DFT results

Compound	Symmetry	System	Method	Remark	Formation enthalpy [eV]
CPd2V2	R-3m	neutral Va_Pd center, supercell size: 35 atoms, reference: pure elements	r2SCAN+SOC	doubtful: it includes the strain energy of another functional's geometry	2.1
RuTlTeO6	P312	neutral Li interstitial, 27-atom cell, from the pure elements	GGA-PBEsol	-	-2.7
HfTe2 (hafnium(IV) telluride)	P-3m1	neutral F_i center, Hf-rich chemical potentials, 27 atoms per supercell, biaxial ε∥ = -2.4% in (0001)	rev-vdW-DF2	-	-2.2
As3La6Se2Te	P-1	neutral Vac_As center (site 2 of 2), supercell size: 36 atoms, reference: pure elements	PET-OMat-S (machine-learned potential)	-	4.0
Ca2HfPt7P3	I-4m2	neutral Ca interstitial, 26-atom cell, from the pure elements	HSE06 hybrid DFT	doubtful: it includes the strain energy of another functional's geometry	1.0
K3BiAs6Se12	P-3	neutral K interstitial, 44-atom cell, from the pure elements	GGA-PBEsol	doubtful	-0.2
Ag5Cu4	P-3m1	neutral N_i center, 36-atom cell, Cu-rich growth conditions	r2SCAN meta-GGA	-	0.9
Ru2TaTi	Cmmm	neutral Vac_Ta center (next to 8 Ru, 4 Ta and 2 Ti), supercell size: 24 atoms, reference: pure elements	SevenNet-l3i5 (machine-learned potential)	-	1.4
Mg6Pd5Sn	C2/m	neutral Vac_Pd center (site 3 of 3), supercell size: 24 atoms, reference: pure elements	PET-OMAD-S (machine-learned potential)	doubtful: it relaxed to a cell whose proportions differ from the given one's by over 8%	1.5
Mg15Sc	P-6m2	neutral Vac_Mg center (site 5 of 5), 48-atom cell, Sc-rich growth conditions	PET-OMat-S (machine-learned potential)	-	1.0
CaMg2Rh	Cmcm	neutral Mg vacancy, 32-atom cell, from the pure elements	GGA-PBEsol	doubtful	1.8
PdCu3	P63/mmc	neutral H interstitial, 24-atom cell, Pd-rich	mBEEF	doubtful: it includes the strain energy of another functional's geometry	0.3
MoS3TaTe	Pm	neutral Vac_S center (site 6 of 6), supercell size: 24 atoms, reference: pure elements	HSE06+D3(BJ)	doubtful: it includes the strain energy of another functional's geometry	3.8
AsBa3Na3Sb2	P-62m	neutral Ba_Na center, supercell size: 27 atoms, reference: pure elements	r2SCAN meta-GGA	-	0.6
ScTe4Tl2Y	P2/m	neutral Vac_Te center (next to 1 Sc, 3 Tl and 2 Y), supercell size: 32 atoms, reference: pure elements	OFR2	doubtful: it includes the strain energy of another functional's geometry	3.5
Nb5RhTa2	I4/mmm	neutral Vac_Rh center, supercell size: 32 atoms, reference: pure elements	HSE06 hybrid DFT	doubtful: it includes the strain energy of another functional's geometry	4.8
Sc6Se5Sn	C2/m	neutral Sn_Se center (site 1 of 3), supercell size: 36 atoms, reference: pure elements	GGA-PBEsol	-	2.1
Al4As3Ga4N5	Cm	neutral Vac_Al center (next to 2 N), supercell size: 32 atoms, reference: pure elements	GGA-PBEsol	-	2.2
ordered Sn0.6Ge0.4Se2	P-3m1	neutral Ge_Se center (site 1 of 5), supercell size: 45 atoms, reference: pure elements	r2SCAN+rVV10	doubtful: it relaxed to a cell whose proportions differ from the given one's by over 8%	2.6
AlNb3Ru4	P4/mmm	neutral Vac_Nb center (14-fold site), supercell size: 32 atoms, reference: pure elements	GGA-PBEsol	-	1.4
CaLaPd5As2	P4/mmm	neutral As-on-Pd antisite (12-fold site), 36-atom cell, from the pure elements	MACE-MPA-0 (machine-learned potential)	-	0.6
InGa5P2As4	Pmm2	neutral Ga-on-P antisite (site 2 of 2), 24-atom cell, from the pure elements	MACE-MPA-0 (machine-learned potential)	-	1.4
As2Ga6PSb3	Cm	neutral P_Sb center (site 1 of 3), supercell size: 36 atoms, reference: pure elements	GGA-PBEsol	-	-0.4
ordered Cu2Te0.5Se2.5	Pmmn	neutral Vac_Te center, supercell size: 40 atoms, reference: pure elements	PET-OMAD-S (machine-learned potential)	-	0.5
BiFe2O6Sc	Amm2	neutral Vac_O center (next to 2 Fe and 1 Sc), supercell size: 30 atoms, reference: pure elements	r2SCAN meta-GGA	not the ground state	4.1
In3PSb2	P3m1	neutral In_P center (site 1 of 2), supercell size: 36 atoms, reference: pure elements	DFT-LDA	doubtful: it includes the strain energy of another functional's geometry	1.2
AlIrV6	Pm-3	neutral Ir_Al center, supercell size: 32 atoms, reference: pure elements	MS-PBEl	doubtful: it includes the strain energy of another functional's geometry	-1.3
CoNi	P-3m1	neutral Ni-on-Co antisite, 36-atom cell, Ni-rich	SevenNet-0 (machine-learned potential)	-	0.1
As2O8ScY	I-4m2	neutral H_i center, supercell size: 36 atoms, reference: pure elements	DFT-LDA	doubtful: it includes the strain energy of another functional's geometry	0.7
ordered Mg0.75Hg0.25S	Cmmm	neutral Vac_Hg center, supercell size: 32 atoms, reference: pure elements	r2SCAN meta-GGA	-	1.9
Sr3Lu4O9	R3	neutral Lu-on-Sr antisite (site 1 of 3), 32-atom cell, from the pure elements	HSE06 hybrid DFT	doubtful: it includes the strain energy of another functional's geometry	1.0
ordered Hg0.2Zn0.8S0.6Se0.4	Imm2	neutral Se_S center (site 3 of 3), supercell size: 30 atoms, reference: pure elements	PET-OMat-S (machine-learned potential)	-	0.1